Simulation summary

* CH3CHCHC(ads) → CH2CHCHC(ads) + H(ads) on C54-TiSi2(131) (Si/Ti termination, a < b < c): RPBE//rev-vdW-DF2 activation barrier from the adsorbed reactant 0.65 eV
* Hf on Ru's site in amorphous Ru72B28, mean over sites: RPBE on r2SCAN geometries (remark: not checked against measurements; a learned potential made the glass; only 1 site gave a value; sites were chosen for an easy hop of the host's atom) barrier to hop into a neighbouring Ru vacancy 0.41 eV
* the gas-phase abstraction Al(CH3CH(CH3)O)(CH3)2 + NH2 → Al(CH3CH(CH3)O)(CH2)(CH3) + NH3: PBE0-D3(BJ)//ωB97X-D3(BJ) (remark: the same calculation in ωB97M-V missed its lab check on activation energies; the saddle lies below the separated products) activation enthalpy at 298 K (from separated reactants, doublet path) -39.9 kJ/mol
* amorphous indium gallium zinc oxide with an atomic ratio of In:Ga:Zn = 3:2:1, O atom (neighbours In at 2.06 Å (which has 5 O), In at 2.09 Å (5 O), In at 2.10 Å (6 O); 2.58 Å from the defect) at an O vacancy holding one H (charge -1; as H on metal; the missing O was bonded to 3 In; nearest metals In at 1.9 Å, In at 2.0 Å, In at 2.4 Å, In at 3.0 Å and Ga at 3.5 Å): LAK on r2SCAN geometries (remark: such values missed their lab check; a learned potential made the glass; metals trap two of the electrons, and in HSE06 such forms are almost never as stable as charge +1; the sign means little, as η is near 1) quadrupole coupling C_Q of ¹⁷O -3.29 MHz, field-gradient asymmetry η 0.75
* clean (110) surface of In0.5Ga0.5As, recoil ejection of As from the surface, kick 25° from the outward normal at a random open azimuth to the As atom, which has 2 As-In and 1 As-Ga bonds to the surface and is outermost, 1.46 nm² cell at 0 K, one trajectory after a recoil of 7.719 eV: r2SCAN molecular dynamics magnetic moment within the As's atomic spheres (at 13.31 fs) 0.00 μB, magnetic moment within the As's atomic spheres (at 26.93 fs) 0.00 μB, magnetic moment within the As's atomic spheres (at 46.17 fs) 0.62 μB, magnetic moment within the As's atomic spheres (at 65.87 fs) 0.95 μB, magnetic moment within the As's atomic spheres (at 91.4 fs) 1.04 μB, magnetic moment within the As's atomic spheres (at 119.95 fs) 1.12 μB
* rhombohedral LaAlO3 in R-3c, No. 167, Co at the Al position (CoAl), total magnetic moment 0 μB for q = 0 and 1 μB for q = -1, metastable configuration at q = -1: DFT-HSE06 (remark: a lower electronic state was found; such values missed their lab check) relaxation energy (charge 0, from the geometry of charge -1) 1.29 eV, Huang Rhys factor (charge 0, from the geometry of charge -1) 24, effective phonon energy (charge 0, along the 0/-1 configuration coordinate) 48 meV, relaxation energy (charge -1, from the geometry of charge 0) 1.35 eV, Huang Rhys factor (charge -1, from the geometry of charge 0) 26, effective phonon energy (charge -1, along the 0/-1 configuration coordinate) 48 meV
* cubic Ir in Fm-3m, No. 225, solute element W at the (111)-oriented free surface, substitutional W in the Ir edge row of a close-packed step (type B, triangular microfacet), W–W spacing 8.1 Å along the step, unreconstructed vicinal (332) with 12.5 Å terraces: RPBE on rescaled PBEsol geometries magnetic moment of W 0.0 μB
* amorphous In-Ga oxide (In:Ga = 2:1), O atom (neighbours Ga at 1.81 Å (which has 4 O), In at 2.05 Å (6 O), In at 2.08 Å (6 O); 3.52 Å from the defect) at an O vacancy (charge +2; the missing O was bonded to 2 In and 1 Ga; nearest metals Ga at 1.9 Å, In at 2.5 Å, In at 2.8 Å, In at 3.2 Å and In at 3.6 Å): HSE06 ΔSCF on r2SCAN geometries (remark: not checked against measurements; a learned potential made the glass; includes a lasting rearrangement of the glass; without the cell's charged background, about 0.2 eV higher per unit of positive charge) core-level O 1s binding-energy shift (relative to its element's mean in the defect-free film) -0.32 eV
* AlN, Pt at the Al position (PtAl), total spin moment of 2 μB in the -1 charge state and 1 μB in the -2 charge state: DFT-HSE06 (remark: such values missed their lab check) relaxation energy (charge -1, from the geometry of charge -2) 0.86 eV, Huang Rhys factor (charge -1, from the geometry of charge -2) 42, effective phonon energy (charge -1, along the -1/-2 configuration coordinate) 16 meV, relaxation energy (charge -2, from the geometry of charge -1) 0.75 eV, Huang Rhys factor (charge -2, from the geometry of charge -1) 34, effective phonon energy (charge -2, along the -1/-2 configuration coordinate) 17 meV
* Mo diffusion along the coincidence interface of Ru(0001) with O-terminated α-quartz SiO2(0001), periodic interface cell with 13:4 surface cells, 13.9° between the lattices, SiO2 strain -0.9% × -0.9%: RPBE (remark: the same calculation in r2SCAN missed its lab check; an idealized interface; metastable, as the host can rebuild around the defect) segregation energy from its most stable site in bulk Ru (negative if bound) -1.01 eV
* amorphous Al2O3 on amorphous InGaZnO4, added Cl atom (bonded to 3 Al at 2.26 to 2.44 Å; 5.2 Å into the amorphous Al2O3 from the interface) at an O vacancy with added Cl (charge +1; 5.2 Å into the amorphous Al2O3 from the interface) in a stack: r2SCAN ΔSCF on HSE06 geometries (remark: atoms' shifts narrowly missed their lab check; one small model of the interface) core-level Cl 2p3/2 binding energy (on a scale that puts the mean O 1s line of the amorphous Al2O3 at 531 eV, calibrated to one measured line of each element) 200.45 eV
* bare tetragonal SrTiO3(001), SrO-ended, ordered monolayer of the phosphonic acid C4H11O3P (R-PO(OH)2 → RPO3H* + H*, R = butyl, H* on a surface anion), packing density 2.2 molecules/nm², 2 per supercell: rev-vdW-DF2 (remark: this kind of calculation missed its lab check; protons moved, so the layer isn't quite the equation's product; includes a rearrangement of the surface) monolayer thickness (from the uncoated surface's top atom to the molecules', not counting H) 4.4 Å
* amorphous oxide of Ga and Zn in the atomic ratio 1:2, O atom (bonded to 3 Ga at 1.86 to 1.91 Å), quenched structure 4, no defects: LAK on r2SCAN geometries (remark: such values missed their lab check; a learned potential made the glass) quadrupole coupling C_Q of ¹⁷O 5.66 MHz
* amorphous indium gallium zinc oxide with an atomic ratio of In:Ga:Zn = 2:1:2, O atom (bonded to 2 Ga and 1 Zn; to 2 Ga and 2 Zn without the defect; 3.29 Å from the defect) at an O vacancy (charge 0; the missing O was bonded to 1 In and 3 Zn; nearest metals Zn at 1.5 Å, In at 1.9 Å, Zn at 2.3 Å, Zn at 2.5 Å and Zn at 3.7 Å): LAK on r2SCAN geometries (remark: such values missed their lab check; a learned potential made the glass) quadrupole coupling C_Q of ¹⁷O 4.18 MHz
* layered hexagonal (held flat) Al0.75Sc0.25N with C on 4.17% of the anion sites and O on 4.17% of the anion sites, σ = 0, single SQS configuration, Al36Sc12C2N44O2: HSE06 on r2SCAN+rVV10 geometries (remark: this method missed its lab check) calculated band gap (counting any defect levels) 2.76 eV
* first-order saddle point along the gas-phase oxidative-addition pathway from MoBr4 + CH3CH2I to Mo(C2H5)Br4I, singlet reaction channel: ωB97X-V (remark: spin-contaminated) C-I distance (breaking bond) 2.63 Å, C-I Mayer bond order (breaking bond) 0.36, Mo-C distance (forming bond) 2.25 Å, Mo-C Mayer bond order (forming bond) 0.70, Mo-I distance (forming bond) 2.79 Å, Mo-I Mayer bond order (forming bond) 0.94
* hydroxylated α-Al2O3(0001) (15.3 bridging OH/nm²), band of the symmetric C-H stretch of CH2 bonded to two C (one mode per cell) at the reacting site after the step O-H* + Si(nPr)Cl3 → O-Si(nPr)Cl2* + HCl, simulation cell of 1.4 nm²: DFT-PBEsol (remark: not checked against measurements; the product may have lower forms; rough, from few k-points) infrared intensity (per cell, summed over both in-plane directions) 10 km/mol
* additional O atom in a-Ni50Ta50, in one cell, at the highest saddle of the easiest endless path, with nearby atoms Ni 1.88, Ta 2.05, Ta 2.07, Ta 2.15, Ta 2.59 Å away: DFT-r2SCAN (remark: a learned potential made the glass; no mode is imaginary here, as the unstable one also moves the host) vibrational frequency of O in the fixed host (lowest of three modes) 208 cm⁻¹, vibrational frequency of O in the fixed host (middle of three modes) 447 cm⁻¹, vibrational frequency of O in the fixed host (highest of three modes) 545 cm⁻¹
* initially bare Cu2O(111), after adsorbing 14.5 HCl per nm², reaction HCl(g) → HCl(surface, split or whole), 1.24 nm² cell: r2SCAN+rVV10 (remark: not checked against measurements; a rebuilt layer, which a real surface needn't reach) mean reaction energy (from zero up to this coverage) -1.27 eV, mean reaction energy (from 9.7 per nm² up to this coverage) -0.97 eV
* luzonite-type Ga3AlAs4, N in an interstitial position (N_i), ordered alloy: DFT-HSE06 (remark: a lower state may be missing; this method missed its lab check) lowest stable charge -1 e
* Ru(0001)-(2×2) with 0.25 ML of O in hcp sites, C atom (in a molecule with no bond to the surface; bonded to 3 H and Si; C-Si 1.86 Å; one of 2 alike) of intact adsorbed SiMe3(OEt), adsorbate coverage of 0.99 per nm²: r2SCAN ΔSCF on r2SCAN+rVV10 geometries (remark: not checked against measurements) initial-state part of the C 1s shift (relative to C bonded to 3 H and Si in gaseous SiMe3(OEt), after adding the adsorbate-free surface's work function) 1.14 eV
* clean β-Mo2N-structure W2N(001), tetragonal phase, ordered monolayer of the amine C18H39N (R-NH2 → RNH2*, R = octadecyl), packing density 5.46 molecules/nm², 1 per supercell: optB88-vdW on rev-vdW-DF2 geometries (remark: this kind of calculation missed its lab check; such changes were mostly too negative; noisy by about 0.05 eV; its size may be too small, as electrons can leak through the layer) change in work function on coating -2.54 eV
* gas-phase protolysis TiCpCl3 + N2H4 → Ti(NH2NH)Cl3 + CpH: transition-state theory with Eckart tunneling on PW6B95-D3(BJ)//ωB97X-D3(BJ) (remark: the same calculation in ωB97M-V missed its lab check on rates) log10 of the rate constant in cm³ molecule⁻¹ s⁻¹ (100 °C, high-pressure limit) -28.8, log10 of the rate constant in cm³ molecule⁻¹ s⁻¹ (200 °C, high-pressure limit) -26.1, log10 of the rate constant in cm³ molecule⁻¹ s⁻¹ (300 °C, high-pressure limit) -24.3, log10 of the rate constant in cm³ molecule⁻¹ s⁻¹ (400 °C, high-pressure limit) -22.9
* monoclinic As2Se3 in P21/c, No. 14, Te at the Se position (TeSe), at the 4e position coordinated by 2 As atoms, mean bond length 2.45 Å, optimal growth conditions for incorporation, with Te and Se chemical potentials of -0.01 and -0.23 eV referenced to the pure elements: r2SCAN+rVV10 with HSE06 band edges (remark: the defect may not keep this charge in a larger cell; not checked against measurements) formation energy with Fermi level at valence band top (charge +1) 0.14 eV, formation energy with Fermi level at valence band top (charge -1) 2.17 eV, formation energy with Fermi level at valence band top (charge -2) 4.39 eV